Computed values

Within DFT-HSE06, interstitial iridium (Ir_i) in baddeleyite-type HfO2 (net spin 1 μB at charge 0 and 0 μB at charge -1, in a metastable form at charge 0) (remark: one charge is never the lowest (negative U); the host also self-traps holes; such energies were too low in their lab check) is found to have a photon energy of vertical emission on hole capture at charge -1, if radiative of 2.37 eV and a vertical photoionization energy for hole emission from charge state 0 of 4.51 eV. Within harmonic transition-state theory on RPBE//rev-vdW-DF2, the reaction Ta(CH3)Cl2* → TaCl2* + CH3* on Al-terminated Al3Ta(110) is found to have a decadic logarithm of the forward rate coefficient in s⁻¹ at 200 °C of 8.6, a decadic logarithm of the forward rate coefficient in s⁻¹ at 300 °C of 9.5, a decadic logarithm of the forward rate coefficient in s⁻¹ at 400 °C of 10.1 and a log10(k_rev/s⁻¹) at 300 °C, per site at unit coverages of 6.8. The reaction Si-O + H2S → Si-SH + H-O of one molecule with one Si-O bond in SiO2 with an amorphous structure (at one 1.63 Å bond picked for a low transition state, with the attacked Si bonded to 4 O, and the leaving O to 2 Si at an angle of 117° to the bond) was studied in r²SCAN+rVV10 (remark: barely checked against measurements; a learned potential made the glass; probably about 0.2 eV too low, to judge by coupled cluster on molecules), where its energy of the activated complex relative to the free gas and the bare glass equals 1.10 eV and its ΔE‡ relative to the molecule's lowest minimum beside the bond equals 1.38 eV. the gas-phase dissociative ionization e⁻ + ZrMeCl3 → ZrMeCl2 + Cl⁺ + 2 e⁻ was studied in r²SCAN-D4//ωB97X-D3(BJ) (remark: not checked against measurements), where its thermochemical threshold at 0 K equals 18.18 eV. Within RPBE-D3//r²SCAN+rVV10, SiMe2(NMe2)2 adsorbed on hydroxylated hexagonal La2O3(0001), with 10.0 OH per nm² (coverage 0.83 per nm², intact) (remark: not checked against measurements; one of several forms of this termination; the surface is metastable, as it has a lower form) is found to have an E_slab+ads − E_slab − E_ads,free of -1.01 eV. Rh(CH2CHCH2)2(CH2CHCH) adsorbed on the Al/Rh-terminated RhAl(110) surface was studied in r²SCAN+rVV10//rev-vdW-DF2 (remark: the same calculation in rev-vdW-DF2 missed its lab check), where its formation energy with Rh(s), CH4(g) and H2(g) as reference states equals 9.23 eV. the (21-32) twin boundary of HCP Ti was studied in r²SCAN + Landauer transport (remark: this method missed its lab check), where its RA_↑ equals 5.43 fΩ m² and its spin-down channel area-specific resistance equals 5.39 fΩ m². CCO(a) → C2(a) + O(a) on the Pt(111) facet was studied in rev-vdW-DF2 (remark: this method missed its lab check), where its barrier height from the adsorbed reactant to the transition state equals 3.83 eV.